Computed values

| compound | system | functional | remark | electronic reaction energy ΔEr [eV] | Gibbs reaction energy at 200 °C, all gases at 1 bar each [eV] | Gibbs reaction energy at 300 °C, all gases at 1 bar each [eV] | Gibbs reaction energy at 400 °C, all gases at 1 bar each [eV] |
|---|---|---|---|---|---|---|---|
| reaction Rh(MeCp)(chd)(g) + 15/2 H2(g) → Rh(s) + C6H6(g) + 6 CH4(g) | chd: 1,3-cyclohexadiene | r²SCAN+rVV10//rev-vdW-DF2 | this method missed its lab check, putting depositions too far uphill | -7.41 | -5.93 | -5.84 | -5.73 |
| reaction NiCp2(g) + 3 SiH2I2(g) → NiSi2(s) + CpH(g) + 5/2 C2H4(g) + SiI2(g) + 2 I2(g) | - | r²SCAN+rVV10//rev-vdW-DF2 | this method missed its lab check, putting depositions too far uphill | 2.40 | 1.00 | 0.66 | 0.33 |